First-principles data

| compound | symmetry | system | method | remark | result |
|---|---|---|---|---|---|
| graphite (carbon) | P6_3/mmc | Cl_{C} (site 2 of 2), 1.56% Cl doping | r2SCAN+rVV10 | doubtful: the cell's symmetry or starting geometry may have kept it from a lower structure | a-axis length 2.473 Å; length of lattice vector c 6.667 Å; mean distance between the dopant and its 3 nearest neighbours 1.707 Å; ΔV_atom/V_atom 1.384 % |
| Sr2CaV2O8 | Cm | - | PBEsol | - | E_form -2.9 eV/atom |
| Sc2N | - | (001) film, about 7 Å thick, with Ti for the outermost Sc | r2SCAN | doubtful | workfunction 3.0 eV |
| CuRhF6 | P-31c | - | SevenNet-l3i5+D3(BJ) (machine-learned potential) | - | bulk modulus 38 GPa |
| Pt5NiAl9 | P3m1 | V_{Al}⁰ (site 4 of 9), 45-site supercell, all Δμ = 0 relative to the elemental phases | vdW-DF3-opt2 | doubtful: it includes the strain energy of another functional's geometry | E_form 2.1 eV |
| Y5RuIr4 | P4/mmm | - | r2SCAN | - | E_form -0.8 eV/atom |
| Ta4NiAl | P4/mcc | Sn_{Al}, on 1 of 4 sublattice sites | rev-vdW-DF2 | doubtful: it includes the strain energy of another functional's geometry | substitution energy 1.3 eV |
| chalcopyrite CuAlS2 | I-42d | Cr substituting for Cu, 1 in 10 | PBEsol+U | - | total spin moment m_s of the cell 5.003 μ_B; highest spin magnetic moment among all atomic sites 4.292 μ_B |
| CuSe | Cmcm | P substituting for Se (4-fold site), 1 in 18 | HSE06 | - | density of states N(E) averaged over approximately E_F ± 0.4 eV 0.275 states/eV per atom |
| HfRuPtSi2 | I-4m2 | - | r2SCAN | - | E_form -0.8 eV/atom |
| Na2PtS2 | Immm | - | PBEsol | - | harmonic mean of the directional hole effective masses 1.087 m₀ |
| Ti8Ta6Al | R-3 | (10-11) surface plane, 11.8 Å thin film | r2SCAN | - | density of states N(E) averaged over approximately E_F ± 0.2 eV 1.113 states/eV per atom |
| TaWCo4 | P-3m1 | (10-10) surface plane, 8.1 Å thin film | AM05 | - | workfunction 4.0 eV |
| YRh2PdGa4 | R-3m | (11-20) surface, 10.5 Å film | HSE06 | - | density of states N(E) averaged over approximately E_F ± 0.2 eV 0.408 states/eV per atom |
| Sn5Si3Ge8 | Pm | - | PBEsol+D3(BJ) | - | calculated energy separation between the highest filled and lowest empty states 0.000 eV |
| Ta11Ru | Immm | - | PBEsol | - | density of states N(E) averaged over approximately E_F ± 0.4 eV 1.043 states/eV per atom; Hill-averaged shear modulus G_H 72.04 GPa; VRH-averaged elastic modulus E 194.6 GPa; Poisson's ratio (Hill) 0.351; polycrystalline longitudinal elastic wave velocity v_l 4.319 km s⁻¹; polycrystalline transverse sound velocity 2.071 km s⁻¹ |
| hexagonal close-packed ruthenium | - | vanadium on a lattice site, on 1 of 36 sublattice sites | PBEsol | - | density of states N(E) averaged over approximately E_F ± 0.4 eV 0.809 states/eV per atom |
| Sc2ZrGa2 | P4/mbm | (101) surface plane, 12.3 Å thin film | HSE06 | - | workfunction 3.4 eV |
| CaCdI4 | C2/m | ultrathin sheet, 1-layer | r2SCAN+D3(BJ)+SOC | - | CBM depth below vacuum 3.9 eV |
| LiTlSe2 | I-42d | (110) surface plane, 8.4 Å thin film | HSE06 | - | average nearest-neighbour interatomic distance 2.531 Å; film thickness (nucleus to nucleus) 6.937 Å; shortest interatomic distance 2.475 Å |
| Ba3Zr2PbO9 | P-3m1 | Bi_{Zr}, on 1 of 6 sublattice sites | PBEsol | - | substitution energy 8.1 eV |
| wolframite-type indium tantalate | - | Ca_{In}, on 1 of 4 sublattice sites | r2SCAN | - | total spin moment m_s of the cell 1 μ_B; highest spin magnetic moment among all atomic sites 0.135 μ_B |
| zinc-blende ZnS | F-43m | Ag_{Zn}, on 1 of 27 sublattice sites | MACE-MPA-0 (machine-learned potential) | - | substitution energy 2.0 eV |
| Cr3AgO8 | P-1 | neutral Cr vacancy (4-fold site), 36-atom cell | r2SCAN+rVV10 | - | total spin moment m_s of the cell 5 μ_B; highest spin magnetic moment among all atomic sites 1.541 μ_B |